Computed values

We ran r2SCAN+rVV10 with HSE06 band edges on orthorhombic YAlO₃ (100)/cubic C (100) and found that its VBM of YAlO₃ relative to C is -2.43 eV and its CBM of YAlO₃ relative to C is -0.381 eV.

We ran r2SCAN+rVV10 with HSE06 band edges on TiO₂ (100) (P4₂/mnm)/orthorhombic Te₂SO₇ (010) and found that its VBM of TiO₂ relative to Te₂SO₇ is 1.76 eV and its CBM of TiO₂ relative to Te₂SO₇ is 0.314 eV.

When cubic Ar (110)/tetragonal CuGaS₂ (110) is calculated with r2SCAN+rVV10 with HSE06 band edges, the VBM of Ar relative to CuGaS₂ is -5.15 eV and the CBM of Ar relative to CuGaS₂ is 3.08 eV.

We ran r2SCAN+rVV10 with HSE06 band edges on Pnma NdGaO3(110) on P21 Te2O5(001) (remark: 4f levels left out) and found that its VBM of NdGaO₃ relative to Te₂O₅ is 0.719 eV and its CBM of NdGaO₃ relative to Te₂O₅ is 3.06 eV.

We ran r2SCAN+rVV10 with HSE06 band edges on cubic CuI (110)/rhombohedral CuInO₂ (01-12) and found that its VBM of CuI relative to CuInO₂ is 0.576 eV and its CBM of CuI relative to CuInO₂ is 1.45 eV.

We ran r2SCAN+rVV10 with HSE06 band edges on cubic SrTe (100)/orthorhombic SrSi₆N₈ (100) and found that its VBM of SrTe relative to SrSi₆N₈ is 1.51 eV and its CBM of SrTe relative to SrSi₆N₈ is -0.733 eV.

We ran r2SCAN+rVV10 with HSE06 band edges on rhombohedral IrF₃ (01-12)/rhombohedral CdCN₂ (01-12) and found that its VBM of IrF₃ relative to CdCN₂ is 0.305 eV and its CBM of IrF₃ relative to CdCN₂ is -0.0628 eV.

When cubic BaS (100)/cubic SrSe (100) is calculated with r2SCAN+rVV10 with HSE06 band edges, the VBM of BaS relative to SrSe is -0.467 eV and the CBM of BaS relative to SrSe is -0.341 eV.